formula  symmetry  method  remark  net moment [μB per atom]
Cs$_{2}$FeNiH$_{6}$  Fm$\bar{3}$m  r2SCAN+rVV10  -  0.0
KVAs  P4/nmm  DFT-r2SCAN  -  0.0
Al$_{3}$CrV$_{2}$O$_{12}$  C2/m  DFT-r2SCAN  the magnetic order is undecided  0.1
CsCl-type RuSi  Pm-3m  DFT-r2SCAN  -  0.0
Zr$_{2}$CuC  P6$_{3}$/mmc  DFT-r2SCAN  -  0.0
RbMnBr$_{3}$  P6$_{3}$/mmc  r2SCAN+U  -  0.0
UCuSn  P6$_{3}$/mmc  DFT-PBE  -  0.9
D022 HfGa$_{3}$  -  DFT-r2SCAN  -  0.0